Calculated properties

In-Ga-Zn oxide (amorphous, 4:1:1 metal atomic ratio), In atom (neighbours O at 2.09, 2.13, 2.14 and 2.19 Å; H at 1.95 Å; nearest metal In at 3.15 Å; 1.95 Å from the defect) at an O vacancy holding two H (charge +2; as one H on metal and a hydroxyl; the missing O was bonded to 3 In and 1 Zn; nearest metals In at 2.1 Å, In at 2.3 Å, Zn at 2.3 Å, In at 2.6 Å and Ga at 3.3 Å) / r²SCAN ΔSCF (remark: not checked against measurements; a learned potential made the glass; without the cell's charged background, about 0.2 eV higher per unit of positive charge) / core-level In 3d binding-energy shift (relative to its element's mean in the defect-free film) 0.39 eV
interstitial H near the orthorhombic HfO2(100)/amorphous SiO2 interface, 2.8 Å inside a-SiO2 from interface 2, coordinated by 1 O (q = +1) or by 1 Hf and 1 Si (q = -1) / hybrid DFT (HSE06) (remark: one site in one model; a metastable level; its depth differs with its charge; this method missed its lab check) / transition level above valence band of orthorhombic HfO2 (0/-1) 2.37 eV / transition level below conduction band of orthorhombic HfO2 (0/-1) 3.66 eV / transition level above valence band of amorphous SiO2 (0/-1) 2.84 eV / transition level below conduction band of amorphous SiO2 (0/-1) 4.63 eV
Si-O cleavage by aqueous HF/HCl in a Si(OSiH3)(OH)F-OSiH3 cluster representing SiO2, extra explicit H2O: 3, etchant: 1 mol/L, preassociated, mechanism: associative / LC-ωPBE-D3(BJ)/SMD//B3LYP-D4 (remark: this method missed its lab check) / Gibbs energy of the reactant complex relative to the separated reactants (25 °C) 20.3 kJ/mol / Gibbs energy of the first transition state relative to the separated reactants (Si-F forms and H transfer, 25 °C) 56.4 kJ/mol / Gibbs energy of the first intermediate relative to the separated reactants (adduct, 25 °C) 47.1 kJ/mol / Gibbs energy of the second intermediate relative to the separated reactants (adduct, 25 °C) 35.7 kJ/mol / Gibbs energy of the third transition state relative to the separated reactants (Si-O breaks, 25 °C) 46.2 kJ/mol / Gibbs energy of the product complex relative to the separated reactants (25 °C) 17.3 kJ/mol
rutile germanium(IV) oxide (space group P42/mnm), W-on-Ge substitution (W_Ge), defect charge of +2 / HSE06 (partly with r²SCAN force constants) + T-matrix (remark: not checked against measurements; the defect's scattering is probably a little low; a charged defect's resonance can depend on the cell's size) / lowest resonant phonon-scattering frequency (sharp or broad, from the scattering phase shifts) 1.7 THz
SiGe (F-43m) with Be on 3.12% of the Ge sites (7.3×10²⁰ cm⁻³), ordered alloy, periodic array of neutral dopants, at the undoped r2SCAN lattice, no spin-orbit coupling / DFT (r2SCAN) (remark: not checked against measurements) / number of free holes per dopant 2
alpha-quartz SiO2 (space group P3221), Ge on Si's site next to Zr on Si's site, charge -1, spin 1/2, about C1 symmetry, nucleus: O with 1 Si at 1.59 Å and 1 Ge at 1.83 Å, 1.83 Å from the atom with the most spin / hybrid DFT (HSE06) (remark: a lower, rearranged state exists) / net p spin on the atom (in its PAW sphere) 0.098 electrons
reaction C5H6* → C5H5* + H* on the Cu(111) surface / RPBE//rev-vdW-DF2 (remark: not checked against measurements) / reaction energy (each species adsorbed separately) -0.25 eV
bare (0001) surface of θ-TaN ending in an Ta layer, ordered monolayer of the carboxylic acid C5H10O2 (R-COOH → RCOO* + ½ H2, R = butyl), molecular coverage 4.48 nm⁻², 1 per periodic cell / rev-vdW-DF2 (remark: not checked against measurements; the uncoated surface has a lower, rebuilt form; a carboxylate has bent over, and binds through its carbon too) / reaction energy per molecule (from the uncoated surface and the gas, negative if favourable) -3.36 eV / reaction energy per area (from the uncoated surface and the gas, negative if favourable) -15.1 eV/nm²